DFT results

With RPBE + dilute-defect thermodynamics, we obtain for HfAl in Cmcm (0.2 at.% excess Al) (remark: the same calculation in r2SCAN missed its lab check on diffusion in compounds; a lower path may exist) an effective activation energy at 300 °C of diffusion by the Al antisite-vacancy pair, formation plus migration (along a) of 3.50 eV and an effective activation energy at 300 °C of diffusion by the divacancy, formation plus migration (along a) of 4.87 eV. Calculations on an O atom (bonded to 4 Zn; 3.13 Å from the defect) at an O vacancy (charge 0; the missing O was bonded to 4 Zn; nearest metals Zn at 1.5 Å, Zn at 1.8 Å, Zn at 1.9 Å, Zn at 3.2 Å and Zn at 3.3 Å) in In-Ga-Zn oxide (amorphous, 1:1:4 metal atomic ratio) with HSE06 on r2SCAN geometries (remark: such values missed their lab check; a learned potential made the glass) yield a quadrupole coupling C_Q of ¹⁷O of -2.46 MHz. With r2SCAN on r2SCAN+rVV10 geometries, we obtain for a free-standing (011) slab of polar orthorhombic (Pca21) ZrO2 with 8 cation layers (polar axis c, at +3% biaxial strain, with 1 × (OH⁻ added on the positive face and H⁺ added on the negative face) per 40 Å² cell) (remark: not checked against measurements; includes the effect of the field from its faces' net charge) an excess energy per surface area (mean of both faces, relative to the equally strained crystal and free H2O at 0 K) of 1.156 J/m² and an energy relative to the bulk monoclinic (P21/c) phase without strain and free H2O at 0 K of 461.1 meV per cation. Calculations on Li on C's site in 4H-SiC in P63mc (4H polytype, quasi-cubic (k) C site, charge -1, Li relaxed off the site, like an interstitial beside a vacancy, no free-carrier scattering, averaged over directions) with HSE06 (partly with r2SCAN force constants) + T-matrix and Boltzmann transport (remark: the same calculation in r2SCAN missed its lab check on dopants that give free carriers; the defect's scattering is probably a little low; rough, as it's largely extrapolated to long waves; from a small supercell, whose images affect the defect strongly) yield a lattice thermal conductivity at 300 K (1e21 defects/cm³) of 85.2 W/(m K). Calculations on a single gas-phase pair of neutral As and Y atoms (lowest electronic state found, head-on collision, by centre-of-mass energy) with scalar-relativistic CCSD(T) (remark: not checked against measurements) yield a distance of closest approach (at 1 eV) of 1.937 Å, a distance of closest approach (at 3 eV) of 1.850 Å, a distance of closest approach (at 10 eV) of 1.658 Å, a distance of closest approach (at 100 eV) of 1.117 Å, a distance of closest approach (at 300 eV) of 0.852 Å and a distance of closest approach (at 1000 eV) of 0.618 Å. Calculations on the gas-phase ion-pair formation e⁻ + C3H6 → C2H3⁺ + CH3⁻ + e⁻ (parent molecule: propene) with CCSD(T)//ωB97X-D3(BJ) (remark: not checked against measurements) yield a thermochemical threshold energy at 0 K of 12.84 eV. Calculations on polar orthorhombic (Pca21) HfO2 with Ca on 3.12% of the cation sites and compensating vacancies on 1.56% of the O sites ((111) film at 0% biaxial strain, one quasi-random Hf31CaO63 cell, single domain, axis 1 the long one and 3 along the polarization as counted from fluorite) with LDA (remark: not checked against measurements) yield an elastic constant C44 of 91 GPa, an elastic constant C55 of 92 GPa and an elastic constant C66 of 130 GPa. Calculations on a Hf atom (in Cl3H3HfO4Ta; bonded to 2 O and 3 Cl, and to O of the surface) of the adsorbed product of the step Ta-O-H* + HfCl4 → Ta-O-HfCl3* + HCl (earlier: TaCl5 binds at O-H and loses Cl as HCl, then H2O replaces the grafted group's Cl with OH, releasing HCl (four times)) on α-cristobalite SiO2(101) with 4.9 single silanols per nm² (coverage 0.61 per nm²) with PBEsol ΔSCF on r2SCAN+rVV10 geometries (remark: its lab check passed, but had no case like this; its calibration, in a metal, may not carry over; the product may have lower forms; less sure for a transition metal in a compound) yield a core-level Hf 4f7/2 binding energy (from the vacuum level of the adsorbate-free surface, calibrated to one measured line) of 22.46 eV.